Computed values

Formula & Space group & System & Theory & Remark & Result \\
\hline
V4Mn3Fe & Im-3m & - & r²SCAN & - & total magnetic moment per atom 0.17 μB per atom \\
TlTiS4 & P21/c & - & r²SCAN & - & optical dielectric constant calculated with r2SCAN 7.55 \\
Ba4O3 & R-3m & (01-18) surface & r2SCAN+rVV10 & - & work function 2.59 eV \\
RbLi2Bi2SbSe3S3 & C2/m & - & r2SCAN+rVV10 & - & crystallographic density Dx 4.96 g/cm3; decomposition energy (negative if stable) 45 meV per atom; cohesive energy per atom 3.24 eV/atom \\
Zr4Nb4Si8Sb4Se3S & P4mm & - & r²SCAN & - & mean atomic volume 18.7 A^3/atom \\
Tl3Sb3O11 & R-3 & - & r²SCAN & the magnetic order is undecided & total magnetic moment per atom 0.00 μB per atom \\
Si2SeS3 & C2 & - & r²SCAN & - & formation energy per atom -0.67 eV/atom \\
Rb2Fe2SnSi5O16 & P1 & - & r2SCAN+U & - & bulk elastic modulus 52 GPa \\
Ni2BeSi & Pmn2_1 & - & r²SCAN & - & total magnetic moment per atom 0.00 μB per atom \\
LiMg3AlTeSe4 & R-3m & - & HSE06 & - & calculated minimum vertical gap between the valence and conduction bands 2.14 eV \\
In4SnTe4 & I-43m & - & r2SCAN+rVV10 & - & crystallographic density Dx 5.23 g/cm3; decomposition energy (negative if stable) 45 meV per atom; cohesive energy per atom 3.02 eV/atom \\
Mn2Ga2S5 & P-3m1 & - & r2SCAN+rVV10 & - & interlayer slip barrier per unit area 1.62 meV/Å^2 \\